First-principles data

Q: What does DFT-r2SCAN give for NbZn2Ga (P4/mmm)?
A: The B$_0$ is 140 GPa.

Q: What does DFT-r2SCAN give for the MoCrO$_4$ (111) surface (#65)?
A: The E$_{surf}$ is 1.42 J m-2.

Q: What does DFT-PBEsol give for MnCrB$_3$ (#63)?
A: The atomic volume is 7.6 Å³ per atom.

Task: estimate the revTPSS result for AlZn$_4$Ag$_5$ (#123).
Answer: atomic volume 15.2 Å³ per atom

Task: estimate the DFT-r2SCAN result for the Rh$_2$LaB$_2$C (114) surface (#139).
Answer: work function 3.44 eV

Q: What does DFT-HSE06 give for Be$_2$MgSe$_3$ (#9)?
A: The computed E$_{gap}$ is 3.55 eV.

Q: What does r2SCAN+U give for O3-Ni$_2$Na$_3$SbO$_6$?
A: The net spin moment is 0.00 Bohr magnetons per atom.

Q: What does DFT-r2SCAN give for Zn$_4$NiZr (#63)?
A: The B$_0$ is 116 GPa.